Calculated properties

Sr-Ag-Al-Ga compound SrAg3AlGa [P63/mmc, no. 194]; hybrid DFT (HSE06); formation enthalpy: -0.23 eV atom⁻¹
Sr2PtP [Amm2]; hybrid DFT (HSE06); formation enthalpy: -0.99 eV atom⁻¹
Lu-Cu-In compound LuCu4In [F-43m, no. 216]; hybrid DFT (HSE06); formation enthalpy: -0.33 eV atom⁻¹
Ti4GeC2Sb [P-6m2]; PET-OMAD-S (machine-learned potential); formation enthalpy: -0.85 eV atom⁻¹
BeCd4SSe4 [Imm2]; DFT-PBEsol; formation enthalpy: -0.58 eV atom⁻¹
Ga2GeTe [I-42d, no. 122]; LAK (remark: doubtful: it includes the strain energy of another functional's geometry); formation enthalpy: -0.25 eV atom⁻¹
Pt-Cd-Ga compound Pt2CdGa2 [P-3m1, no. 164]; DFT (r2SCAN); formation enthalpy: -0.53 eV atom⁻¹
Ga4B2As3Sb3 [P3m1, no. 156]; N12; formation enthalpy: 0.17 eV atom⁻¹
CrGa2Te4 [P-3m1]; DFT (r2SCAN) (remark: doubtful: it includes the strain energy of another functional's geometry); formation enthalpy: -0.40 eV atom⁻¹
ordered Sn0.625Si0.375 [Amm2, no. 38]; hybrid DFT (HSE06); formation enthalpy: 0.15 eV atom⁻¹
Fr2NaGaF6 (francium sodium gallium fluoride) [Fm-3m, no. 225]; PET-MAD-S 1.6 (machine-learned potential); formation enthalpy: -3.01 eV atom⁻¹
InAl7N5As2P [Pm]; DFT-PBEsol; formation enthalpy: -0.61 eV atom⁻¹